DFT results

Crystal, System, Theory, Remark, N_contacts/A for N(film)–Ti(electrode) [per nm²], Shortest contact distance between film N and electrode Ti atoms [Å], "avg. contact length, film N to electrode Ti [Å]", N_contacts/A for Al(film)–Ti(electrode) [per nm²], Shortest contact distance between film Al and electrode Ti atoms [Å], "avg. contact length, film Al to electrode Ti [Å]"
TiN(110)/w-AlN(0001)/TiN(110) heterostructure under short-circuit boundary conditions, "8 cation planes thick, rock-salt TiN strained to fit the film, abrupt single-domain model, at the interface that the polarization points away from", r²SCAN+rVV10, not checked against measurements; the electrode is strained by up to 6.0%, 10.8, 1.98, 2.19, 16.8, 2.70, 3.04